DFT results

[Cr(NH₃)₆]³⁺(aq), spin-3/2 octahedral complex by B3LYP-D4/C-PCM with no outer waters => bond distance between Cr and the ammonia nitrogen 2.092 Å